DFT results

formula; case; functional; remark; result
interstitial Ag near the interface of amorphous HfO2 on amorphous InGaZn4O7; 3.7 Å into the amorphous InGaZn4O7 from interface 2, bonded to 4 O at charge +5, bonded to 3 O + 3 Zn at charge +1; HISS; "one site in one model; includes a wider rearrangement of the stack; involves a charge at which the stack's own anions bond to each other; the defect moves or rebonds away from this site; its depth differs with its charge"; +3/+1 trap level above the valence band edge of amorphous InGaZn4O7 1.53 eV
N_O near the a-Al2O3/a-InGaZn4O7 interface; 2.2 Å from interface 1 on the amorphous InGaZn4O7 side; TASK; "one site in one model; a metastable level in HSE06; the glass itself may hold the carrier; the same calculation in HSE06 missed its lab check"; +1/0 trap level above the valence band edge of amorphous InGaZn4O7 0.13 eV